First-principles data

1. initially bare TiN(100), then modified (N replaced by O: 2.8 per nm²), recoil ejection of Ti from the surface, kick along the outward normal to the Ti atom, which has 3 Ti-N and 2 Ti-O bonds to the surface and lies 0.22 Å below the highest atom, 0.71 nm² cell at 0 K, one trajectory after a recoil of 8.224 eV: r2SCAN molecular dynamics height of the Ti atom above its initial position at 9.3 fs 0.52 angstrom, height of the Ti atom above its initial position at 19.67 fs 1.06 angstrom, height of the Ti atom above its initial position at 29.48 fs 1.50 angstrom, height of the Ti atom above its initial position at 43.69 fs 2.03 angstrom, height of the Ti atom above its initial position at 60.44 fs 2.52 angstrom, height of the Ti atom above its initial position at 82.9 fs 3.04 angstrom